Calculated properties

compound, symmetry, case, method, remark, result
orthorhombic La2Pt4Ga3Si, "C222, orthorhombic", "substitutional Hg on the Ga site (HgGa) (5-fold site), 1/9 substitution", DFT-r2SCAN, -, lattice parameter a 6.589 Å; b-axis lattice constant 5.925 Å; lattice parameter c 10.01 Å; mean distance between the dopant and its 5 nearest neighbours 2.772 Å; relative change in volume per atom 1.571 %
BiSb3Se4Te2, Cm, -, HSE06+D3, -, calculated VBM–CBM gap 1.03 eV
hexagonal SrPt3Si2, "P63/mmc, hexagonal", "neutral Si-on-Pt antisite defect (SiPt) (12-fold site), 36-atom simulation cell, with respect to the elemental phases", DFT-HSE06, doubtful: it includes the strain energy of another functional's geometry, defect formation enthalpy ΔH_f 1.53 eV
hexagonal TaCrGaC, "P-6m2, hexagonal", "neutral Cr-site vacancy (VCr), 32-atom simulation cell, with respect to the elemental phases", DFT-r2SCAN, -, defect formation enthalpy ΔH_f 2.38 eV
orthorhombic MgAg2TeSe4, "Imma, orthorhombic", "(110)-oriented surface, film thickness 13.9 Å", DFT-r2SCAN, -, electronic density of states near the Fermi level (within about 0.2 eV) 0.358 states/eV per atom
monoclinic ZrVS4, "Pc, monoclinic", "(010)-oriented surface, film thickness 18.1 Å", HSE03, doubtful: it includes the strain energy of another functional's geometry, surface formation energy 0.83 J/m^2
filled skutterudite BaPt4Ge12, -, "substitutional Cu on the Pt site (CuPt), 1/8 substitution", DFT-PBEsol, -, electronic density of states near the Fermi level (within about 0.4 eV) 0.464 states/eV per atom
orthorhombic Co2Pt2Cu, "Imm2, orthorhombic", "(010)-oriented surface, film thickness 7.2 Å", BLYP, doubtful: it includes the strain energy of another functional's geometry, surface formation energy 1.45 J/m^2
LaIrGeN, -, "(100) surface slab, film thickness ~10 Å, plane indexed on the ordered lattice, Ru replacing the outermost Ir atoms", DFT-PBEsol, -, average nearest-neighbor distance ⟨d_NN⟩ 2.135 Å; geometric thickness (center to center of the outermost atoms) 8.393 Å; nearest-neighbor distance between a substituted site and the rest of the film 2.405 Å
tetragonal NiAu2In, "P4/mmm, tetragonal", "neutral Ni-on-In antisite defect (NiIn), 32-atom simulation cell, with respect to the elemental phases", DFT-PBEsol, -, defect formation enthalpy ΔH_f 0.77 eV
monoclinic Ba2ZnAs2, "C2/c, monoclinic", "substitutional Ga on the Zn site (GaZn), 1/6 substitution", DFT-r2SCAN, doubtful: it includes the strain energy of another functional's geometry, substitutional energy 0.69 eV
tetragonal Hf2FePtSb2, "I-42d, tetragonal", -, DFT-PBEsol, -, G_Hill 74.03 GPa; isotropic Young's modulus in the Voigt–Reuss–Hill (VRH) scheme 191.5 GPa; elastic tensor component C11 252.3 GPa; elastic tensor component C12 109.5 GPa; elastic tensor component C13 101.4 GPa; elastic tensor component C33 259.1 GPa
monoclinic Sr2ZnGeN, "P21/m, monoclinic", -, OFR2, doubtful: it includes the strain energy of another functional's geometry, E_form -0.64 eV per atom
trigonal AuAg3In2, "P3m1, trigonal", -, DFT-HSE06, -, electronic density of states near the Fermi level (within about 0.4 eV) 0.278 states/eV per atom
CoSe2, -, "(001) film, about 10 Å thick, with S for the outermost Se", MS-B86bl, -, magnetic moment per atom 0.09 Bohr magnetons per atom
tetragonal Ta3Ru4Al, "P4/mmm, tetragonal", -, MACE-MPA-0 (machine-learned potential), -, V/N 15.3 Å^3/atom